Simulation summary

When Sr2HfO4 (space group No. 61) is calculated with DFT-r2SCAN, the density is 6.51 g/cm³, the energy relative to competing phases is 13 meV/atom and the cohesive energy of the solid is 6.49 eV per atom. We ran r²SCAN+U on K2Cu3(SeO3)4 (space group No. 2) and found that its density is 4.26 g/cm³ and its energy relative to competing phases is 12 meV/atom. When V3Os5CuGe (space group No. 160) is calculated with DFT-r2SCAN, the density is 15.33 g/cm³, the cohesive energy of the solid is 6.41 eV per atom and the density of states at the Fermi level is 0.27 per eV per atom. When BePd2S3 (space group No. 115) is calculated with DFT-r2SCAN, the density is 5.07 g/cm³, the energy relative to competing phases is 13 meV/atom and the cohesive energy of the solid is 4.17 eV per atom. We ran r²SCAN+rVV10 on Tl3VO4 (space group No. 44) and found that its density is 8.01 g/cm³, its energy relative to competing phases is -29 meV/atom and its cohesive energy of the solid is 4.61 eV per atom. We ran DFT-r2SCAN on Ti5O8 (space group C2/m) and found that its density is 4.43 g/cm³, its energy relative to competing phases is 27 meV/atom, its cohesive energy of the solid is 6.73 eV per atom and its density of states at the Fermi level is 0.29 per eV per atom. When CaCrP2O7 (space group No. 14) is calculated with r²SCAN+U, the density is 3.30 g/cm³ and the energy relative to competing phases is 19 meV/atom. When NbTc2Ge (space group No. 225) is calculated with DFT-r2SCAN, the density is 10.03 g/cm³, the energy relative to competing phases is 13 meV/atom, the cohesive energy of the solid is 6.02 eV per atom and the density of states at the Fermi level is 0.59 per eV per atom.